DFT results

Calculations on the InTe(100) [Fm-3m]/Al$_2$O$_3$(100) [C2/m] interface with r2SCAN+rVV10 (remark: this method failed a lab check: work of separation) yield a work of separation W$_{sep}$ of 0.318 J m⁻².

Calculations on I4/mmm KAgO(110) on Cmcm Ta3N5(001) with r2SCAN+rVV10 yield a work of separation W$_{sep}$ of 1.68 J m⁻², a shortest distance across the interface of 2.11 angstrom and an interface dipole of -3.03 eV.

With r2SCAN+rVV10 with HSE06 band edges, we obtain for KH(100) [Fm-3m] grown on Sb$_2$S$_3$(100) [Pnma] a valence-band edge of the film above that of the substrate of -0.178 eV and a conduction-band edge of the film above that of the substrate of 2.54 eV.

Calculations on the (101) facet of Cu$_3$SnTe$_4$ [I-42m] with r2SCAN+rVV10 yield a γ$_{surf}$ of 0.55 J m⁻².